Simulation summary

TlTeS (#1), biaxial ε∥ = +0.75%, (001) plane by DFT-r2SCAN (remark: doubtful) -> static dielectric constant 22.8
ilmenite LiNbO3, biaxial ε∥ = +0.5%, (0001) plane by DFT-r2SCAN -> static dielectric constant 22.4; vs observed: unstrained LiNbO3 (R3c): static permittivity = 28 (single crystal, along polar axis)
rock-salt MgSe (Fm-3m), +1.2% uniaxial strain along [001] by DFT (LDA) -> static dielectric constant 17.6
LaBiO2Cl2 (#99) by DFT-PBEsol -> static dielectric constant 27.3
Mg2SiO4 (#227), biaxial ε∥ = +1%, (110) plane by r2SCAN+D4 -> static dielectric constant 7.7; vs observed: unstrained Mg2SiO4 (Pnma): static permittivity = 6.22
NaTlCaS2 (#12) by DFT-r2SCAN -> static dielectric constant 14.8
Li2RaSnSe4 (#121) by DFT-PBEsol -> static dielectric constant 10.3
Ag2CdO4 (#88) by DFT-PBEsol (remark: doubtful) -> static dielectric constant 14.6
Li3Ti3Ir3SnSi2 (#44) by r2SCAN+D3(BJ)-ATM -> static dielectric constant 29.1
Bi2VSbO8 (#82), pressure: 5 GPa by DFT-PBEsol -> static dielectric constant 36.7
SrCa2SSe2 (Immm), -3.6% biaxial strain in the (001) plane, other dimensions held by DFT-r2SCAN -> static dielectric constant 10.1
K2AgOBr (P4/mmm) by DFT-PBEsol -> static dielectric constant 7.9
PbSnO3 (#148) by DFT-r2SCAN -> static dielectric constant 9.3; vs observed: PbSnO3 (phase not stated): static permittivity = 12 (ceramic, 293 K, at 1 MHz)
RbKCa2Sb2 (#99) by DFT-PBEsol -> static dielectric constant 12.8
15R-SiC (R3m), at 10 GPa by DFT-r2SCAN -> static dielectric constant 9.7; vs observed: SiC (15R, R3m) at ambient pressure: static permittivity = 9.7 (in the basal plane)
RbMgBiCl6 (P312) by DFT-PBEsol -> static dielectric constant 7.5
Na3Ag2AuC6 (#12) by DFT-r2SCAN -> static dielectric constant 6.2
AgSr2Br5 (#15) by DFT-r2SCAN -> static dielectric constant 10.4
Mg5S2Te3 (#119) by DFT-r2SCAN -> static dielectric constant 7.3
Zn2Cd3SeS4 (#8) by DFT-r2SCAN -> static dielectric constant 9.2
orthorhombic ZnSiN2 (Pna21), +0.5% biaxial strain in the (001) plane by DFT-PBEsol -> static dielectric constant 9.9
MgY4Se7 (#8), +3% strain applied along the [010] axis by DFT-PBEsol (remark: doubtful) -> static dielectric constant 21.1
CaPbF6 (#225) by DFT-PBEsol -> static dielectric constant 5.5
Ca4AsBiO (#107) by DFT-PBEsol (remark: doubtful) -> static dielectric constant 20.8